Simulation summary

Ir in No. 225, (111) cleavage through a layer of substitutional Mg on Ir sites, 1 Mg per 4 primitive in-plane unit cells (planar density 3.91 × 10¹⁴ cm⁻²), electrically neutral cell, fracture plane between layers initially 2.22 Å apart
functional: PBEsol on rescaled r2SCAN geometries
remark: not checked against measurements
relaxed work of separation (both faces together): 5.06 J/m²

bare (111)-oriented rhodium surface, surface Rh atom (bonded to 9 Rh, and to W of the adsorbate; level with the adsorbate-free surface's top heavy atom) beside intact adsorbed WOCl4, surface coverage 1.01 nm⁻²
functional: r2SCAN ΔSCF on r2SCAN+rVV10 geometries
remark: its lab check passed, but had no case like this; partly dissociated, with a bond stretched by over 18%; at best metastable, as a reacted form is lower
core-level Rh 3d5/2 binding energy (from the Fermi level, calibrated to one measured line): 307.12 eV
core-level Rh 3d5/2 binding-energy shift (relative to the substrate's own line): -0.10 eV
initial-state part of the Rh 3d5/2 shift (relative to the substrate's own line): -0.36 eV
final-state (screening) part of the Rh 3d5/2 shift (relative to the substrate's own line): 0.26 eV

α-cristobalite SiO$_2$(101) slab bearing 4.9 single silanols (≡Si-OH) per square nanometer of surface, band of the Mo-N stretch of N bonded to two C and Mo (one mode per cell) at the reacting site after the step O-H* + Mo(NtBu)2(NMe2)2 → O-Mo(NtBu)2(NMe2)* + HNMe2, A$_{cell}$ = 1.6 nm²
functional: PBEsol
remark: such values missed their lab check in r2SCAN+rVV10; the product may have lower forms
harmonic wavenumber: 575 cm-1

bare wurtzite ZnO(10-10), ordered monolayer of the phosphonic acid C11H23O3P (R-PO(OH)2 → RPO3H* + H*, R = undec-10-enyl, H* on a surface anion), 3.98 molecules per nm², 2 per cell
functional: r2SCAN+rVV10 on rev-vdW-DF2 geometries
remark: not checked against measurements; a proton has passed between the heads, so the equation gives their average form
reaction energy per molecule (from the uncoated surface and the gas, negative if favourable): -3.92 eV

H interstitial defect near the HfO$_2$–GaN(0001) interface, 0.1 Å into the GaN from interface 2, the N face, (000-1), of GaN against HfO2, bonded to 1 N at charge +1, bonded to 2 Hf at charge -1, Fermi level at the VBM of GaN, against H2 molecules
functional: HISS
remark: one site in one model; not checked against measurements
formation energy (charge +1): -3.21 eV
formation energy (charge -1): 3.52 eV

amorphous ternary oxide containing indium and gallium in a mole ratio of 1 to 2, O atom (bonded to 2 In and 1 Ga; 2.87 Å from the defect) at an O vacancy with two H 3.5 and 4.1 Å away (charge 0; as two H on metals; the missing O was bonded to 1 In and 2 Ga; the metals nearest to the vacant site are Ga at 2.0 Å, In at 2.0 Å, Ga at 2.3 Å, In at 3.0 Å and In at 3.5 Å)
functional: HSE06 on r2SCAN geometries
remark: such values missed their lab check; a learned potential made the glass
quadrupole coupling C_Q of ¹⁷O: 5.56 MHz

rearranged form of amorphous Si3N4 with F and NH, one impact of a neutral 25 eV H atom, incident along the normal, on a line that passes 1.77 Å from H 0.7 Å above the top and 1.30 Å from N at the top, slab at 0 K, depths below the host's highest atom, negative above it
functional: r2SCAN molecular dynamics
remark: one trajectory, not a mean; a learned potential made the glass
depth of the projectile (at 0.1 fs): -2.86 Å
depth of the projectile (at 1 fs): -2.23 Å
depth of the projectile (at 2 fs): -1.60 Å
depth of the projectile (at 2.9 fs): -0.97 Å
depth of the projectile (at 3.8 fs): -0.34 Å
depth of the projectile (at 4.8 fs): 0.29 Å

AlH(CH$_3$)$_2$* → AlH(CH$_3$)* + CH$_3$* on hfac-precovered (2.2 nm⁻²) Al-terminated θ-CuAl$_2$(001), 1.83 nm² cell, hfac: hexafluoroacetylacetonate
functional: rev-vdW-DF2
remark: this method missed its lab check on clean surfaces' barriers; the layer rearranges into a lower form than its reference; the surface itself rearranges; counts from the reactant's rearranged layer; the search may have missed a lower arrangement of the layer
reverse activation barrier from the separately adsorbed products: 0.60 eV

monoclinic HfO2 in P21/c, C on O's site next to La on Hf's site, charge +3, on the O site with 3 Hf at 2.04 to 2.14 Å, atom: O with 2 Hf at 1.96 to 2.11 Å and 1 La at 2.39 Å, 2.4 Å from the defect
functional: HSE06 ΔSCF on r2SCAN geometries
remark: such values missed their lab check
core-level O 1s binding-energy shift (relative to the same site in the perfect crystal): 0.57 eV
core-level O 1s binding-energy shift (relative to the mean over O's sites in the perfect crystal): 0.31 eV

Ru(0001) with no preadsorbed species, band of the bend of CH bonded to two C and N (the higher in wavenumber of 2 such; 2 modes per cell) at the reacting site after the step SiH3(NiPr2) → SiH3* + NiPr2*, A$_{cell}$ = 1.0 nm²
functional: r2SCAN+rVV10
remark: such values missed their lab check in r2SCAN+rVV10; the product may have lower forms
harmonic wavenumber (intensity-weighted mean): 1338 cm-1

Mo(110) with no preadsorbed species, band of the C-H stretch of CH3 bonded to two Mo and Pt (the 3rd highest in wavenumber of 3 such; one mode per cell) at the reacting site after the step Pt(MeCp)Me3 → Pt(MeCp)Me2* + Me*, A$_{cell}$ = 1.1 nm²
functional: r2SCAN+rVV10
remark: other bonds also changed, which the equation doesn't show; the product may have lower forms
mean length of the stretching bonds: 1.164 Å
Cartesian force constant between the bond's two atoms (along the bond): 14.5 eV/Å²

rutile TiO$_2$ in No. 136, Mo$_{Ti}$ defect, charge +1, spin 1/2, about Cs symmetry, nucleus: Ti with 6 O at 1.94 to 2.01 Å, 3.6 Å from the atom with the most spin, mean of 2 alike
functional: PBEsol on HSE06 geometries
remark: its structure isn't quite that of the measured centre
net spin on the atom (in its Voronoi cell): 0.021 electrons